Simulation summary

Sn3Ge7Si2 (space group C2), neutral Ge vacancy (site 4 of 6), 36-atom cell, from the pure elements by PET-OMAD-S (machine-learned potential) => E$_{form}$ 0.80 eV
FeGaGe (space group Fddd), Sn substituting for Ge, 1 in 12 by DFT (PBEsol) => DOS near E$_{F}$ (about ±0.4 eV) 0.518 states/eV per atom, spin polarization near the Fermi level -23.47 %, total spin magnetic moment of the cell 12.13 Bohr magnetons, maximum spin magnetic moment on a single atom 1.214 Bohr magnetons